| crystal | space group | system | functional | remark | result |
|---|---|---|---|---|---|
| CdCa₂Te₃ | P3̄m1 | - | HSE06 hybrid DFT | doubtful: it includes the strain energy of another functional's geometry | ΔHf -1.3 eV atom⁻¹ |
| La₂Ca₃ | C2/m | - | HISS | - | density of states N(E) averaged over approximately EF ± 0.4 eV 0.995 states/eV per atom |
| LaY₂Si₆ | P6/mmm | - | HSE06 hybrid DFT | - | theoretical bandgap 0.0 eV |
| Al₂B | P6₃/mmc | in the unit cell of Al₂C | r2SCAN meta-GGA | - | density of states N(E) averaged over approximately EF ± 0.2 eV 0.287 states/eV per atom |
| AlIrHfCa | F4̄3m | - | DFT (PBEsol) | without LO-TO splitting | highest Γ-point phonon frequency 311 cm^-1 |
| Ga₂Mo₃ZrC₂ | P3m1 | - | r2SCAN meta-GGA | - | mass per unit volume 8.027 g/cm^3; mean nearest-neighbour (NN) spacing 2.296 Å; lattice parameter a 3.136 Å; lattice constant c 13.17 Å; average nearest-neighbor distance at the 3-coordinate Zr site 2.257 Å |
| CuTe | P42/mnm | - | HSE06 hybrid DFT | - | density of states N(E) averaged over approximately EF ± 0.2 eV 0.454 states/eV per atom |
| MoWHfTa | F4̄3m | - | PET-OMat-S (machine-learned potential) | - | lowest Γ-point phonon frequency excluding acoustic modes (imaginary reported as negative) 133.9 cm^-1 |
| Si | Ia-3 | +0.5% biaxial strain in the (111) plane | DFT (PBEsol) | - | strain energy per atom 0.515 meV atom⁻¹; average in-plane stress (tensile positive) 0.924 GPa |
| ordered Ge₀.₃₇₅Si₀.₆₂₅ | P4̄m2 | +2.4% (110) biaxial strain | rev-vdW-DF2 | - | strain energy per atom 10.87 meV atom⁻¹; average in-plane stress (tensile positive) 3.273 GPa |
| Cd₂Mg₂S₃Se | R3m | - | TPSSh | - | theoretical Eg^dir 2.129 eV |
| Cd₂ZnMgTe₄ | Cm | +3% (010) biaxial strain | PET-MAD-S 1.6 (machine-learned potential) | - | cell volume per atom 34 Å³/atom |